1. a-Si0.7Y0.3O1.13N0.48/GaN insulator-semiconductor interface: r2SCAN with hybrid band edges (remark: a learned potential made the glass) hole barrier 0.261 eV
2. film of zinc-blende BN(110) on SrBiO3(10-1): r2SCAN+rVV10 work of separation 1.82 J/m², shortest distance across 1.50 Å, interface dipole 2.49 eV
3. AlGaN2(100) [wurtzite (11-20)]/CaPdF6(01-12) heterojunction: r2SCAN+rVV10 with HSE06 band edges valence offset (film less substrate) 2.66 eV, conduction offset (film less substrate) 2.61 eV
4. TaB2(0001) on a SnO(001) substrate: r2SCAN+rVV10 with HSE06 band edges (remark: this method failed a lab check: a barrier's change between two metals on one substrate) electron barrier -0.08 eV, hole barrier 0.32 eV
5. In(101) on top of TiN(110): r2SCAN+rVV10 work of separation 1.89 J/m², work of adhesion (at most twice the metal's surface energy) 1.03 J/m², contact angle 0 degrees, spacing 2.33 Å
6. amorphous Ba0.6Al0.4O1.2 on GaN: r2SCAN with hybrid band edges (remark: a learned potential made the glass) hole barrier 0.408 eV
7. Cu3Au(111) on top of VB(111): r2SCAN+rVV10 work of separation 3.23 J/m², work of adhesion (at most twice the metal's surface energy) 3.23 J/m², contact angle 10 degrees, spacing 1.71 Å
8. HfSe2 bilayer: r2SCAN+rVV10 normal stiffness 57.9 GPa/nm, shear stiffness 17.0 GPa/nm, gap between the layers' outermost nuclei 3.109 Å
9. CaSn3/diamond(100): DFT (r2SCAN) interface energy 3.84 J/m²
10. a-Zr0.7La0.3O1.85/In2AsP insulator-semiconductor interface: DFT (r2SCAN) (remark: a learned potential made the glass; this method failed its lab check) insulator density 5.411 g/cm³, insulator's optical permittivity 4.270
11. film of CuCl(110) on AlP(110): r2SCAN+rVV10 work of separation 1.35 J/m², shortest distance across 2.17 Å, interface dipole -0.49 eV
12. Cmcm ScGe(010) on Pmc21 AlInN2(010) [wurtzite (10-10)]: r2SCAN+rVV10 shortest distance across 1.95 Å, interface dipole -1.26 eV